Relaxed structures from a DFT study of these cases:
- (2,4-dimethylpentadienyl)(ethylcyclopentadienyl)ruthenium adsorbed on amorphous MoO3 with 4.1 OH per nm² (a model of molybdenum's native oxide)
- the reaction Ru(EtCp)(dmpd) → RuC14H20* (in which its Ru-C bond parts; Ru(EtCp)(dmpd) = (2,4-dimethylpentadienyl)(ethylcyclopentadienyl)ruthenium) on amorphous MoO3 with 4.1 OH per nm² (a model of molybdenum's native oxide)
- the reaction O-H* + Ru(EtCp)(dmpd) → O-Ru(EtCp)* + Hdmpd (Ru(EtCp)(dmpd) = (2,4-dimethylpentadienyl)(ethylcyclopentadienyl)ruthenium) on amorphous MoO3 with 4.1 OH per nm² (a model of molybdenum's native oxide)
- the reaction O-H* + Ru(EtCp)(dmpd) → O-Ru(dmpd)* + EtCpH (Ru(EtCp)(dmpd) = (2,4-dimethylpentadienyl)(ethylcyclopentadienyl)ruthenium) on amorphous MoO3 with 4.1 OH per nm² (a model of molybdenum's native oxide)

They can include metastable forms and reference structures, such as a clean host or a free molecule. Learned potentials proposed many of the starting structures, and made any amorphous part.

A slab (C14H26Mo24O75Ru, net moment 2 μB), relaxed in r2SCAN+rVV10 with the first 43 atoms held:
140
Lattice="13 0 0 -6.5 11.2583 0 0 0 35" pbc="T T F"
O -2.15 4.494 6
O -0.95 9.185 7.229
O 8.567 1.091 7.396
Mo -2.117 4.834 7.626
O -1.539 6.527 7.747
O 6.435 5.624 7.984
O 9.152 5.327 8.115
O -0.499 4.086 8.322
O 10.257 3.019 8.43
O 5.812 8.746 8.506
O 2.169 2.164 8.592
O 3.189 4.625 8.637
Mo -1.074 8.255 8.609
O 0.763 7.199 8.722
Mo 8.962 1.84 8.828
O 2.924 8.847 8.979
O 7.749 3.328 9.081
Mo 7.602 5.463 9.164
O -2.623 8.65 9.317
O 4.824 2.537 9.488
Mo 2.947 3.269 9.6
O 0.022 9.267 9.84
O 9.829 0.616 9.915
O -0.38 1.605 9.937
O 7.693 7.056 9.885
Mo 1.635 8.255 9.87
Mo -0.29 3.282 9.985
O -5.095 9.765 10.029
O 7.378 1.193 10.089
Mo 6.277 8.704 10.109
O -2.503 11.09 10.23
Mo 6.331 2.698 10.397
O 1.331 3.843 10.587
O 6.424 4.612 10.554
O -1.199 6.78 10.633
O 5.244 7.024 10.683
O 5.21 9.742 10.908
Mo -3.538 9.984 10.949
O 9.081 5.018 10.977
O -1.529 3.874 11.064
O 2.178 7.141 11.236
O 3.85 4.557 11.278
O 2.118 9.838 11.312
O 3.044 2.064 11.463
Mo 9.032 0.249 11.626
O 9.112 2.456 11.674
Mo 4.908 5.758 11.89
O -2.707 8.591 11.975
O 5.973 2.432 12.053
Mo 9.72 4.036 12.242
Mo -1.505 7.237 12.258
O -4.088 10.899 12.347
O 7.149 8.262 12.383
O 10.34 0.201 12.661
O 7.564 0.534 12.841
O 0.157 7.738 12.768
O -2.143 5.751 12.947
O 0.817 1.99 12.978
Mo 2.749 1.695 13.135
O 3.889 6.703 13.073
O 6.022 5.109 13.158
Mo 1.964 7.063 13.212
O 11.09 3.087 13.527
O 8.583 4.381 13.565
O 4.505 0.776 13.651
O 1.479 5.568 13.825
O 3.226 3.111 13.913
Mo 6.288 1.125 14.005
Mo 7.088 8.365 14.118
Mo -0.523 2.223 14.231
O -1.883 8.074 14.447
O 2.169 8.167 14.515
O 6.652 2.731 14.676
O 5.637 9.219 14.665
Mo 7.039 4.684 14.782
O -4.509 9.174 14.797
O 11.946 0.709 14.933
O 2.053 0.757 14.896
O 7.21 6.726 14.886
H 2.779 9.499 15.004
H -2.285 10.83 14.958
H 3.763 5.406 15.2
O 6.551 0.102 15.318
O 3.262 10.328 15.316
O 0.101 3.2 15.481
O -2.514 10.461 15.84
H -0.757 4.654 15.891
O 5.537 4.798 16.026
H 4.687 6.712 15.982
H 8.623 6.857 15.956
Mo -2.436 8.444 16.038
C 4.391 5.66 16.055
O 8.333 4.575 16.183
O -1.438 5.31 16.166
Mo 4.813 10.369 16.258
O -3.526 6.91 16.445
Mo -4.465 11.049 16.398
H 2.368 3.838 16.525
H 1.667 5.436 16.647
O 6.834 10.579 16.642
O 10.433 2.91 16.951
Mo 10.03 4.587 16.958
H 7.231 2.097 17.08
O -1.128 8.227 17.05
C 2.319 4.721 17.164
H 6.416 6.577 17.188
O 4.727 8.992 17.215
H 10.77 1.399 17.252
C 3.674 5.329 17.347
H 4.615 1.535 17.448
O -3.826 9.36 17.415
O 10.912 0.423 17.458
O 2.335 0.929 17.602
H -4.518 8.789 17.764
C 6.645 2.351 17.953
C 5.248 2.085 18.125
Ru 5.524 4.262 18.126
H 1.85 4.452 18.11
C 6.467 6.245 18.214
O 9.889 5.026 18.59
C 4.044 5.826 18.605
H 7.44 6.351 18.685
C 7.123 3.052 19.082
C 5.34 6.241 19.058
H 8.129 3.419 19.229
H 2.728 2.596 19.305
C 4.849 2.631 19.389
H 3.318 5.668 19.399
H 3.482 0.329 20.007
C 3.518 2.495 20.049
C 6.014 3.245 19.965
C 5.499 6.527 20.524
C 3.386 1.134 20.738
H 5.334 7.596 20.688
H 3.395 3.299 20.781
H 6.047 3.736 20.926
H 6.51 6.297 20.86
H 4.782 5.98 21.137
H 2.411 1.042 21.218
H 4.159 1 21.497

A slab (C14H26Mo24O75Ru), relaxed in r2SCAN+rVV10 with the first 43 atoms held:
140
Lattice="13 0 0 -6.5 11.2583 0 0 0 35" pbc="T T F"
O -2.15 4.494 6
O -0.95 9.185 7.228
O 8.567 1.091 7.396
Mo -2.117 4.834 7.626
O -1.539 6.527 7.747
O 6.435 5.624 7.984
O 9.152 5.327 8.115
O -0.499 4.086 8.322
O 10.257 3.019 8.43
O 5.812 8.746 8.506
O 2.169 2.164 8.592
O 3.189 4.625 8.637
Mo -1.074 8.255 8.609
O 0.763 7.199 8.722
Mo 8.962 1.84 8.828
O 2.924 8.847 8.979
O 7.749 3.328 9.081
Mo 7.602 5.463 9.164
O -2.623 8.65 9.317
O 4.824 2.537 9.488
Mo 2.947 3.269 9.6
O 0.022 9.267 9.84
O 9.829 0.616 9.915
O -0.38 1.605 9.936
O 7.693 7.056 9.885
Mo 1.635 8.255 9.87
Mo -0.29 3.282 9.985
O -5.095 9.765 10.029
O 7.378 1.193 10.089
Mo 6.277 8.704 10.109
O -2.503 11.09 10.23
Mo 6.331 2.698 10.397
O 1.331 3.843 10.587
O 6.424 4.612 10.554
O -1.199 6.78 10.633
O 5.244 7.024 10.683
O 5.21 9.742 10.908
Mo -3.538 9.984 10.949
O 9.081 5.018 10.977
O -1.529 3.874 11.064
O 2.178 7.141 11.236
O 3.85 4.557 11.278
O 2.118 9.838 11.312
O 3.014 2.05 11.453
Mo 9.02 0.253 11.625
O 9.065 2.454 11.706
Mo 4.905 5.763 11.883
O -2.692 8.6 11.978
O 5.965 2.448 12.055
Mo 9.671 4.041 12.281
Mo -1.502 7.233 12.257
O 7.234 8.27 12.302
O -4.082 10.897 12.354
O 10.314 0.203 12.677
O 7.526 0.518 12.843
O 0.164 7.737 12.767
O -2.13 5.746 12.942
Mo 2.721 1.693 13.134
O 0.813 1.99 13.056
O 6.131 5.127 13.077
O 3.917 6.663 13.077
Mo 1.949 7.051 13.215
O 11.086 3.068 13.5
O 4.561 0.753 13.61
O 8.62 4.411 13.622
O 1.473 5.564 13.841
O 3.286 3.089 13.878
Mo 6.28 1.2 13.976
Mo 7.111 8.424 14.034
Mo -0.554 2.255 14.295
O -1.858 8.009 14.439
O 5.727 9.382 14.431
O 2.202 8.162 14.489
O 6.565 2.883 14.615
O 7.098 6.757 14.824
O -4.466 9.143 14.789
O 2.169 0.753 14.909
Mo 6.709 4.796 14.898
H -2.216 10.728 14.933
H 2.915 9.552 14.998
O 11.94 0.772 15.074
O 6.577 0.274 15.347
O 3.265 10.359 15.448
O 0.058 3.3 15.494
O 5.281 4.938 15.74
O -2.427 10.374 15.822
H -0.827 4.73 15.877
H 8.484 6.893 15.886
Mo -2.46 8.371 16.01
O -1.534 5.367 16.133
O 7.964 4.689 16.209
O -3.641 6.849 16.335
Mo 4.882 10.375 16.349
O 10.137 3 16.45
Mo -4.353 11.052 16.42
O -6.068 10.693 16.68
Mo 9.863 4.643 16.764
O 5.053 8.801 16.94
H 7.749 1.989 16.998
O -1.193 8.11 17.065
H 2.339 8.827 17.319
O -3.816 9.299 17.389
H 1.305 10.891 17.386
O 2.55 0.887 17.63
O 10.892 0.032 17.74
H -4.55 8.765 17.709
H -0.37 2.625 17.794
C 7.402 2.172 18.014
H 6.309 2.254 17.99
H 7.79 3.127 18.366
O 9.823 4.798 18.449
C 2.278 8.656 18.392
H 1.407 4.187 18.48
C 1.423 11.02 18.459
H 1.454 7.956 18.564
H 3.199 8.179 18.727
C -0.375 3.016 18.819
H -1.032 3.885 18.84
H -0.01 0.171 18.9
C 7.791 1.072 18.948
H 1.742 2.592 19.144
C 1.055 3.436 19.188
C 1.992 9.908 19.165
Ru 9.815 0.315 19.561
C -0.905 1.972 19.721
C -0.281 0.615 19.858
H 1.086 3.865 20.191
C 8.128 1.338 20.325
H 0.654 0.712 20.434
C 2.334 9.996 20.549
C 11.06 2.089 20.62
H 8.26 2.393 20.556
C 5.173 11.133 20.65
H 10.507 3.002 20.793
H 2.969 9.186 20.9
H 5.329 10.129 21.02
H 7.608 0.807 21.115
C 10.85 0.826 21.314
H 1.633 10.339 21.298
H 10.319 0.709 22.247

A slab (C7H16Mo24O75Ru), relaxed in r2SCAN+rVV10 with the first 43 atoms held:
123
Lattice="13 0 0 -6.5 11.2583 0 0 0 35" pbc="T T F"
O -2.15 4.494 6
O -0.95 9.185 7.228
O 8.567 1.091 7.396
Mo -2.117 4.834 7.626
O -1.539 6.527 7.747
O 6.435 5.624 7.984
O 9.152 5.327 8.115
O -0.499 4.086 8.322
O 10.257 3.019 8.43
O 5.812 8.746 8.506
O 2.169 2.164 8.592
O 3.189 4.625 8.637
Mo -1.074 8.255 8.609
O 0.763 7.199 8.722
Mo 8.962 1.84 8.828
O 2.924 8.847 8.979
O 7.749 3.328 9.081
Mo 7.602 5.463 9.164
O -2.623 8.65 9.317
O 4.824 2.537 9.488
Mo 2.947 3.269 9.6
O 0.022 9.267 9.84
O 9.829 0.616 9.915
O -0.38 1.605 9.936
O 7.693 7.056 9.885
Mo 1.635 8.255 9.87
Mo -0.29 3.282 9.985
O -5.095 9.765 10.029
O 7.378 1.193 10.089
Mo 6.277 8.704 10.109
O -2.503 11.09 10.23
Mo 6.331 2.698 10.397
O 1.331 3.843 10.587
O 6.424 4.612 10.554
O -1.199 6.78 10.633
O 5.244 7.024 10.683
O 5.21 9.742 10.908
Mo -3.538 9.984 10.949
O 9.081 5.018 10.977
O -1.529 3.874 11.064
O 2.178 7.141 11.236
O 3.85 4.557 11.278
O 2.118 9.838 11.312
O 3.061 2.051 11.444
Mo 9.033 0.25 11.622
O 9.085 2.448 11.702
Mo 4.9 5.767 11.882
O -2.703 8.593 11.984
O 5.978 2.436 12.056
Mo 9.667 4.041 12.285
Mo -1.51 7.226 12.258
O 7.159 8.296 12.336
O -4.082 10.911 12.344
O 10.339 0.188 12.653
O 0.152 7.737 12.776
O 7.561 0.52 12.867
O -2.136 5.736 12.939
O 0.918 2.131 13.047
Mo 2.797 1.702 13.131
O 6.132 5.133 13.068
O 3.917 6.671 13.079
Mo 1.954 7.078 13.22
O 11.092 3.076 13.522
O 4.598 0.69 13.595
O 8.597 4.38 13.618
O 3.434 3.071 13.869
O 1.49 5.6 13.875
Mo 6.299 1.176 13.989
Mo 7.099 8.392 14.075
Mo -0.498 2.272 14.241
O -1.895 7.957 14.455
O 2.212 8.217 14.468
O 6.522 2.867 14.626
O 5.687 9.249 14.618
O 12.056 0.689 14.806
O 7.175 6.716 14.816
O -4.475 9.142 14.776
O 2.213 0.755 14.886
Mo 6.683 4.771 14.887
H -2.188 10.665 14.936
H 2.932 9.613 15.014
O 6.603 0.271 15.377
O 3.323 10.449 15.368
O -0.024 3.179 15.609
O 5.243 4.981 15.692
H 8.505 6.804 15.832
O -2.412 10.326 15.827
Mo -2.492 8.312 16.032
H -1.016 4.316 16.192
O 7.895 4.653 16.255
Mo 4.913 10.507 16.309
O -3.661 6.798 16.363
Mo -4.329 11.055 16.4
O -1.709 4.981 16.451
O -6.056 10.7 16.631
H 1.071 9.808 16.972
Mo 9.62 4.628 17.137
O -1.237 7.976 17.079
O 4.841 9.097 17.236
O 9.555 2.886 17.301
O 11.043 0.559 17.425
O -3.818 9.297 17.384
O 2.571 0.893 17.601
H 2.406 8.924 17.749
H 6.274 2.708 17.767
H -4.54 8.792 17.775
C 1.493 9.49 17.925
H 6.568 0.416 17.997
Ru 9.335 1.146 18.332
H 0.771 8.815 18.395
O 9.514 5.208 18.715
C 7.343 0.508 18.755
C 6.617 2.896 18.786
H 7.1 3.872 18.83
C 1.739 10.642 18.85
C 7.53 1.814 19.287
H 5.734 2.944 19.43
H 3.662 9.981 19.454
C 2.896 10.724 19.657
C 8.692 2.121 20.066
H 8.94 3.179 20.118
H 2.865 11.069 20.681
H 8.947 1.572 20.963

A slab (C7H16Mo24O75Ru), relaxed in r2SCAN+rVV10 with the first 43 atoms held:
123
Lattice="13 0 0 -6.5 11.2583 0 0 0 35" pbc="T T F"
O -2.15 4.494 6
O -0.95 9.185 7.228
O 8.567 1.091 7.396
Mo -2.117 4.834 7.626
O -1.539 6.527 7.747
O 6.435 5.624 7.984
O 9.152 5.327 8.115
O -0.499 4.086 8.322
O 10.257 3.019 8.43
O 5.812 8.746 8.506
O 2.169 2.164 8.592
O 3.189 4.625 8.637
Mo -1.074 8.255 8.609
O 0.763 7.199 8.722
Mo 8.962 1.84 8.828
O 2.924 8.847 8.979
O 7.749 3.328 9.081
Mo 7.602 5.463 9.164
O -2.623 8.65 9.317
O 4.824 2.537 9.488
Mo 2.947 3.269 9.6
O 0.022 9.267 9.84
O 9.829 0.616 9.915
O -0.38 1.605 9.936
O 7.693 7.056 9.885
Mo 1.635 8.255 9.87
Mo -0.29 3.282 9.985
O -5.095 9.765 10.029
O 7.378 1.193 10.089
Mo 6.277 8.704 10.109
O -2.503 11.09 10.23
Mo 6.331 2.698 10.397
O 1.331 3.843 10.587
O 6.424 4.612 10.554
O -1.199 6.78 10.633
O 5.244 7.024 10.683
O 5.21 9.742 10.908
Mo -3.538 9.984 10.949
O 9.081 5.018 10.977
O -1.529 3.874 11.064
O 2.178 7.141 11.236
O 3.85 4.557 11.278
O 2.118 9.838 11.312
O 3.063 2.052 11.445
Mo 9.034 0.25 11.623
O 9.088 2.448 11.702
Mo 4.897 5.769 11.883
O -2.703 8.592 11.984
O 5.977 2.433 12.056
Mo 9.668 4.041 12.284
Mo -1.509 7.226 12.258
O 7.161 8.296 12.344
O -4.081 10.91 12.345
O 10.34 0.186 12.656
O 0.151 7.743 12.774
O 7.566 0.522 12.87
O -2.133 5.733 12.939
Mo 2.805 1.702 13.131
O 0.921 2.121 13.053
O 6.13 5.138 13.064
O 3.915 6.678 13.082
Mo 1.958 7.096 13.221
O 11.094 3.07 13.522
O 4.595 0.694 13.6
O 8.596 4.381 13.616
O 3.43 3.077 13.869
O 1.491 5.626 13.895
Mo 6.302 1.176 13.993
Mo 7.103 8.391 14.081
Mo -0.495 2.271 14.243
O -1.897 7.949 14.459
O 2.217 8.252 14.455
O 6.525 2.859 14.625
O 5.693 9.253 14.627
O 12.062 0.691 14.821
O 7.175 6.718 14.828
O -4.47 9.139 14.781
O 2.219 0.754 14.895
Mo 6.681 4.777 14.882
H -2.178 10.657 14.942
H 2.935 9.63 15.019
O 6.604 0.263 15.379
O 3.34 10.455 15.39
O -0.021 3.189 15.604
O 5.245 4.971 15.696
O -2.406 10.319 15.832
H 8.504 6.803 15.855
Mo -2.489 8.3 16.038
H -1.026 4.311 16.182
O 7.91 4.637 16.257
Mo 4.935 10.498 16.318
O -1.727 4.965 16.449
O -3.659 6.797 16.381
Mo -4.317 11.05 16.403
O -6.045 10.686 16.638
H 1.066 9.767 16.951
Mo 9.607 4.587 17.133
O -1.229 7.967 17.081
O 4.849 9.083 17.237
O 9.572 2.841 17.288
O 11.078 0.548 17.449
O -3.808 9.292 17.392
O 2.581 0.886 17.606
H 6.277 2.659 17.735
H 2.412 8.888 17.716
H -4.534 8.787 17.773
C 1.495 9.447 17.9
H 6.577 0.37 17.971
Ru 9.349 1.097 18.326
H 0.78 8.765 18.37
C 7.343 0.46 18.737
O 9.483 5.159 18.715
C 6.617 2.849 18.754
H 7.098 3.826 18.797
C 1.737 10.594 18.832
C 7.528 1.769 19.26
H 5.732 2.896 19.395
H 3.654 9.919 19.441
C 2.893 10.668 19.641
C 8.686 2.079 20.045
H 8.936 3.137 20.094
H 2.862 11.019 20.663
H 8.936 1.529 20.943
